Task: estimate the r2SCAN result for cubic BAs [F-43m].
Answer: conduction-band density-of-states effective mass 1.2 m0, electron effective density of states (Nc) at room temperature 3.3e+19 per cm³, energy separation to the next conduction band 0.47 eV, hole eff. mass 0.28 m0, valence band DOS mass 0.97 m0 and valence-band effective DOS at room temperature 2.4e+19 per cm³

Task: estimate the r2SCAN result for Sc3Cu4Ge2Si2 [Immm].
Answer: plasma frequency ω_p 3.15 eV, v_F,rms 5.32 ×10⁵ m/s, bulk resistivity × electron mean free path 28.7 ×10⁻¹⁶ Ω m², lowest free-carrier plasma energy 2.40 eV, maximum plasma frequency 3.85 eV and ρλ along the most favorable axis 21.4 ×10⁻¹⁶ Ω m²

Task: estimate the r2SCAN result for Pd3AuAl4 [R3].
Answer: electric field gradient V_zz at Pd -1.53 ×10²¹ V/m², EFG asymmetry parameter η at the Pd site 0.68, unsigned quadrupole coupling constant (QCC) of Pd 24.4 MHz and highest nuclear quadrupole resonance frequency of palladium 6.79 MHz

Q: What does r2SCAN give for Sc8OSe4S3 [R-3m]?
A: The ΔE_f is -2.02 eV atom⁻¹.